1. CdCl₄Mg, ultrathin sheet: PBE+D3(BJ) ionisation energy 7.94 eV
2. InSb$_{3}$Te$_{6}$, two-dimensional crystal: r2SCAN+D4 (remark: doubtful) ionisation energy 4.97 eV
3. HfZrSe$_{4}$, two-dimensional crystal, -1.2% in-plane uniaxial strain perpendicular to the shortest lattice vector: HSEsol ionisation energy 5.91 eV
4. MoTe$_{2}$, two-dimensional crystal, in-plane uniaxial ε = +1.6%, ⊥ shortest lattice translation, other dimensions kept constant: LDA ionisation energy 5.14 eV
5. CoCl$_{2}$, two-dimensional crystal, -0.75% uniaxial strain along the shortest lattice vector: r2SCAN ionisation energy 6.92 eV
6. InSbSeTe2, sheet: HSE06 (remark: doubtful) ionisation energy 5.83 eV
7. SnS, two-dimensional crystal, +0.75% in-plane biaxial strain: PBEsol ionisation energy 4.52 eV
8. MoS$_{2}$, two-dimensional crystal: LDA ionisation energy 6.15 eV
9. HfZrSe$_{6}$, two-dimensional crystal: PBE (remark: doubtful) ionisation energy 5.08 eV
10. GeS, two-dimensional crystal, -0.5% in-plane biaxial strain: PBEsol+D3(BJ) (remark: doubtful: it relaxed to a cell whose proportions differ from the given one's by over 8%) ionisation energy 4.64 eV
11. CrPS4, sheet: rSCAN ionisation energy 6.22 eV
12. PtSe$_{2}$, two-dimensional crystal: HSE06 ionisation energy 6.22 eV
13. GeSe, two-dimensional crystal: HSE06 ionisation energy 4.41 eV
14. Ge$_{2}$Bi$_{3}$SbTe$_{8}$, two-dimensional crystal, -3% in-plane biaxial strain: HSE06@PBE ionisation energy 4.72 eV
15. WRe$_{2}$S$_{3}$Se$_{3}$, two-dimensional crystal, +1% in-plane biaxial strain: HSE06@PBE (remark: doubtful) ionisation energy 4.89 eV
16. In$_{2}$TaNbP$_{4}$I$_{4}$, two-dimensional crystal: LDA (remark: doubtful) ionisation energy 5.72 eV
17. GeTe, two-dimensional crystal: PBE ionisation energy 4.24 eV
18. SnS$_{2}$, two-dimensional crystal, +1.6% uniaxial strain along the shortest lattice vector: PBE ionisation energy 6.84 eV
19. GeTaVS$_{6}$, two-dimensional crystal, constrained to the SnTaVS$_{6}$ lattice: r2SCAN ionisation energy 5.79 eV
20. MoSSe, two-dimensional crystal: revPBE (remark: doubtful) ionisation energy 5.15 eV
21. Mn2AsPS6, sheet, +1.5% biaxial strain in its plane: SCAN (remark: doubtful) ionisation energy 5.80 eV
22. VReSe$_{2}$S$_{2}$, two-dimensional crystal, in-plane uniaxial ε = +1%, ⊥ shortest lattice translation, other dimensions kept constant: r2SCAN (remark: doubtful) ionisation energy 5.52 eV
23. W$_{3}$MoS$_{7}$Te, two-dimensional crystal, -2.4% in-plane biaxial strain: HSE06@PBE (remark: doubtful) ionisation energy 5.40 eV
24. VOBrI, two-dimensional crystal: PBEsol ionisation energy 5.59 eV